Computed values

[r2SCAN] ScCu2In in P63/mmc: Sc 3d orbital occupancy per atom = 2.0, occupied Sc 3d band center relative to the Fermi level = -2.30 eV, Cu 3d orbital occupancy per atom = 9.7, occupied Cu 3d band center relative to the Fermi level = -3.70 eV, In 5s orbital occupancy per atom = 1.2, occupied In 5s band center relative to the Fermi level = -6.61 eV
[r2SCAN] rhombohedral KAsP2O8 in R-3: absolute value of eQV_zz/h at the arsenic nucleus = 2.18 MHz, highest NQR transition frequency for As = 1.09 MHz, electric field gradient Vzz at P = -5.79 ×10²¹ V/m², asymmetry parameter η of the P EFG tensor = 0.00
[r²SCAN+rVV10] monoclinic ordered La3SbTe1.5S0.5 in C2/m: elastic stiffness C44 = 66.9 GPa, elastic stiffness C55 = 26.7 GPa, elastic stiffness C66 = 21.5 GPa, elastic stiffness C15 = 20.2 GPa, elastic stiffness C25 = -11.0 GPa, elastic stiffness C35 = -8.8 GPa
[r²SCAN+rVV10] monoclinic K2AgUSe4 in P2/m: enthalpy of formation = -1.18 eV atom⁻¹
[r2SCAN] rhombohedral Y2(SeO4)3 in R-3c: enthalpy of formation = -1.72 eV atom⁻¹
[r2SCAN] orthorhombic Ni6In2AlSn3 in Pmm2: Al 3p orbital occupancy per atom = 2.3, occupied Al 3p band center relative to the Fermi level = -3.79 eV, Sn 5s orbital occupancy per atom = 1.5, occupied Sn 5s band center relative to the Fermi level = -7.92 eV, Sn 5p orbital occupancy per atom = 2.7, occupied Sn 5p band center relative to the Fermi level = -3.83 eV
[r2SCAN] hexagonal YPtP in P-6m2: imaginary part of the dielectric constant due to interband transitions at 3 eV = 8.7, imaginary part of the dielectric constant due to interband transitions at 5 eV = 10
[r2SCAN] orthorhombic Ba2ReH7 in Fmm2: mean atomic volume = 14.4 Å³ per atom
[r²SCAN+rVV10] Au3Sn2Sb2 in C2/m, 119Sn Mössbauer spectrum: isomer shift (IS) at the Sn site relative to CaSnO3 or SnO2 = 2.53 mm/s, ΔEQ(Sn) = 0.43 mm/s, electric field gradient Vzz at Sn = -5.17 ×10²¹ V/m², asymmetry parameter η of the Sn EFG tensor = 0.22
[r2SCAN] tetragonal Y2MgFeC in P4/mmm: elastic stiffness C11 = 180 GPa, elastic stiffness C12 = 19.5 GPa, elastic stiffness C13 = 34.1 GPa, elastic stiffness C33 = 196 GPa, elastic stiffness C44 = 51.6 GPa, elastic stiffness C66 = 20.7 GPa
[r²SCAN shifted to the HSE06 gap] K3NaMo2O8 in P-3m1: E_onset (direct absorption, α = 1/μm) = 6.12 eV, calculated excess of the optical onset over the energy gap = 0.05 eV, E_onset (direct absorption, α = 10/μm) = 6.20 eV, direct contribution to the absorption coefficient at 589 nm = 0.00 per μm, η_max of an ideal 0.5 μm thick solar cell (direct transitions only) = 0.0 %
[r²SCAN+U+rVV10] tetragonal Rb2MnCl5 in I4mm: net magnetization = 0.50 Bohr magnetons per atom
[HSE06] orthorhombic NaYb(CO3)F2 in Pnma: calculated band gap = 4.22 eV
[r2SCAN] Sr2Pd3PtAs4 in P-4m2: free-carrier plasma frequency = 4.10 eV, rms Fermi velocity ⟨v_F²⟩^(1/2) = 5.18 ×10⁵ m/s, resistivity–mean free path product (ρλ) = 17.6 ×10⁻¹⁶ Ω m², minimum unscreened plasma frequency = 1.77 eV, largest principal plasma frequency = 4.86 eV, resistivity–mean free path product along the best axis = 12.7 ×10⁻¹⁶ Ω m²
[r2SCAN] Y3ZnAl2 in P4/mmm: imaginary part of the dielectric constant due to interband transitions at 0.5 eV = 16, imaginary part of the dielectric constant due to interband transitions at 0.75 eV = 13, imaginary part of the dielectric constant due to interband transitions at 1 eV = 12, imaginary part of the dielectric constant due to interband transitions at 1.25 eV = 25, imaginary part of the dielectric constant due to interband transitions at 1.5 eV = 36, imaginary part of the dielectric constant due to interband transitions at 2 eV = 28
[r²SCAN+rVV10] orthorhombic Rb6Sn2S7 in P2_12_12_1: distance to the convex hull = 0.0 meV/atom, energy of cohesion = 3.43 eV atom⁻¹, ρ = 3.30 g/cm^3, formation energy per atom including spin-orbit coupling = -1.202 eV atom⁻¹ [measured: Rb6Sn2S7 (orthorhombic): density 3.18 g/cm³ (single crystal, calculated from X-ray cell)]
[r2SCAN] tetragonal ordered Hf0.5Zr0.5VAs in I4mm: mean Bader atomic volume of hafnium = 15.5 Å³, mean Bader atomic volume of zirconium = 15.1 Å³, mean Bader atomic volume of vanadium = 12.3 Å³, mean Bader atomic volume of arsenic = 22.1 Å³
[r²SCAN+rVV10 shifted to the HSE06 gap] triclinic C8H13Cl2N5O4Zn in P-1: E_onset (direct absorption, α = 1/μm) = 4.38 eV, calculated excess of the optical onset over the energy gap = 0.05 eV, E_onset (direct absorption, α = 10/μm) = 4.47 eV, direct contribution to the absorption coefficient at 589 nm = 0.00 per μm, η_max of an ideal 0.5 μm thick solar cell (direct transitions only) = 0.0 %
[r²SCAN+rVV10] triclinic CuC3NH4I in P-1: calculated direct band gap = 1.32 eV, calculated energy gap including spin-orbit interaction = 1.06 eV
[r2SCAN] monoclinic Ca3Fe2Ge4 in C2/m: density of states at the Fermi level = 0.33 per eV per atom
[r2SCAN] hexagonal BaTiS3 in P6_3/mmc: electric field gradient Vzz at Ba = 5.64 ×10²¹ V/m², asymmetry parameter η of the Ba EFG tensor = 0.00, absolute value of eQV_zz/h at the barium nucleus = 32.2 MHz, highest NQR transition frequency for Ba = 16.1 MHz, electric field gradient Vzz at Ti = -2.20 ×10²¹ V/m², asymmetry parameter η of the Ti EFG tensor = 0.00
[r2SCAN] hexagonal TbPtSn in P-62m: elastic stiffness C11 = 201 GPa, elastic stiffness C12 = 75.7 GPa, elastic stiffness C13 = 89.4 GPa, elastic stiffness C33 = 169 GPa, elastic stiffness C44 = 66.3 GPa
[r²SCAN+rVV10] orthorhombic CsAuSe in Cmcm: hole mass parallel to the c-axis = 0.57 mₑ, hole effective mass along a = 0.88 mₑ, hole effective mass along b = 3.4 mₑ
[r²SCAN+U] trigonal Sr3Mn2AlO9 in P-3m1: electric field gradient Vzz at Mn = -0.05 ×10²¹ V/m², asymmetry parameter η of the Mn EFG tensor = 0.00, absolute value of eQV_zz/h at the manganese nucleus = 0.382 MHz, highest NQR transition frequency for Mn = 0.115 MHz, electric field gradient Vzz at Al = 0.03 ×10²¹ V/m²